InGa2AlAs4 (space group P-4m2); PET-OMAD-S (machine-learned potential); bulk modulus B_0: 62 GPa
trigonal HfWNbC3 (space group P3m1); DFT (PBEsol); bulk modulus B_0: 318 GPa
cubic La4PTe3 (space group Pm-3m); optB88-vdW; bulk modulus B_0: 62 GPa
beta-MgPd3 (space group Pm-3m); PET-OMAD-S (machine-learned potential); bulk modulus B_0: 148 GPa
tetragonal Nb2Si2CN (space group P4mm); DFT (PBEsol); bulk modulus B_0: 240 GPa
PdAsSe (space group P213); DFT (PBEsol); bulk modulus B_0: 115 GPa
tetragonal Zn2STe (space group P-4m2), (001) plane strained biaxially by -1.5%; DFT (PBEsol); bulk modulus B_0: 66 GPa
Ca2Ge (space group Fm-3m); PET-OMAD-S (machine-learned potential); bulk modulus B_0: 33 GPa